Simulation summary

1. SrHfTe<sub>6</sub>, isolated sheet: AM05 E<sub>form</sub> -0.62 eV per atom
2. PtPd<sub>3</sub>Ge<sub>2</sub>Si<sub>2</sub> [Pm, no. 6]: r²SCAN (remark: doubtful: it includes the strain energy of another functional's geometry) E<sub>form</sub> -0.50 eV per atom
3. InGa<sub>2</sub>AlS<sub>6</sub> [R3, no. 146]: revPBE+D3(BJ) (remark: doubtful: it includes the strain energy of another functional's geometry) E<sub>form</sub> -0.83 eV per atom
4. Al<sub>2</sub>SeS [R3m, no. 160], R3m chemical order, 17% hetero-pairs: PET-OMAD-S+D3(BJ) (machine-learned potential) E<sub>form</sub> -0.74 eV per atom